First-principles data

Formula & Symmetry & Functional & Result \\
\hline
cubic SnGaZn & F$\bar{4}$3m, no. 216 & r2SCAN & unscreened plasma energy of free electrons 9.54 eV; lowest plasmon 13.22 eV; plasmonic quality −ε1/ε2 at 633 nm 1.8; sunlight absorbed by an opaque piece 15 %; daylight through a 10 nm film 18 %; mean interband ε2 from 800 to 2500 nm 44 \\
tetragonal Al$_2$GaMg & P4/mmm, no. 123 & r2SCAN & unscreened plasma energy of free electrons 9.78 eV; lowest plasmon 14.37 eV; plasmonic quality −ε1/ε2 at 633 nm 1.5; sunlight absorbed by an opaque piece 14 %; daylight through a 10 nm film 8 %; width of hyperbolic range 0.00 eV \\